DFT-PBEsol predicts that monoclinic nickel pyroarsenate [C2/m, #12] (under 15 GPa) (remark: without LO-TO splitting) has a highest optical phonon frequency at Γ of 1056 cm⁻¹.
GAM predicts that orthorhombic Ag$_4$Al [Immm, #71] has an atomic volume of 18.0 Å^3/atom.
MACE-MPA-0 (machine-learned potential) predicts that rhombohedral Sr$_2$PdSe [R$\bar{3}$m, #166] has a frequency of the lowest Γ-point optical mode (negative values denote imaginary frequencies) of 77.81 cm⁻¹.
DFT-PBEsol gives Rh3NiAl4 [P4/mmm] a mean density of states in a window of roughly ±0.2 eV centred on E$_F$ of 0.396 states/eV per atom, a Voigt–Reuss–Hill shear modulus of 92.17 GPa, an aggregate Young's modulus Y (VRH) of 240.0 GPa, an elastic tensor component C$_{11}$ of 299.0 GPa, an elastic tensor component C$_{12}$ of 139.6 GPa and an elastic tensor component C$_{13}$ of 169.3 GPa.
DFT-PBEsol predicts that rhombohedral CdZn$_6$Se$_7$ [R3m, #160] has a harmonic mean of the directional hole effective masses of 0.336 mₑ, a Voigt–Reuss–Hill shear modulus of 25.93 GPa, an aggregate Young's modulus Y (VRH) of 68.33 GPa, an elastic tensor component C$_{11}$ of 102.3 GPa and an elastic tensor component C$_{12}$ of 43.92 GPa.
LAK gives rhombohedral LiIrBi$_2$O$_6$ [R3, #146] (biaxially strained by -3.6% in the (11$\bar{2}$0) plane) a mean density of states in a window of roughly ±0.2 eV centred on E$_F$ of 0.452 states/eV per atom.
PET-MAD-S 1.6 (machine-learned potential) gives CaSn2Te3 [P-3m1] an atomic volume of 32.7 Å^3/atom.
MACE-MPA-0+D3(BJ) (machine-learned potential) predicts that Mo3S3Se2Te [Cm] has a Voigt–Reuss–Hill shear modulus of 31.22 GPa, an aggregate Young's modulus Y (VRH) of 78.62 GPa and a polycrystalline Poisson's ratio ν (Hill average) of 0.259.
DFT-HSE06 predicts that orthorhombic ordered Ge$_{0.5}$Si$_{0.5}$O$_2$ [Cmmm, #65] ((010)-plane biaxial strain: +1.6%, cell clamped out of plane) has a computed minimum direct energy gap of 4.764 eV.
DFT-r2SCAN gives LaCuSeTe [R-3m] a formation enthalpy of -1.29 eV per atom.
DFT-HSE06 gives hexagonal ordered SrCuP$_{0.5}$As$_{0.5}$ [P$\bar{6}$m2, #187] (remark: doubtful) a computed minimum direct energy gap of 1.080 eV.
DFT-PBEsol predicts that hexagonal Mg$_3$Ir$_2$PtIn$_3$ [P$\bar{6}$2m, #189] has a frequency of the lowest Γ-point optical mode (negative values denote imaginary frequencies) of 72.01 cm⁻¹.